Calculated properties

Q: What does DFT-LDA give for TaScSr$_{2}$O$_{6}$ (P4/mmm) (remark: doubtful)?
A: The hole mass (harmonic mean over directions) is 0.747 m_e.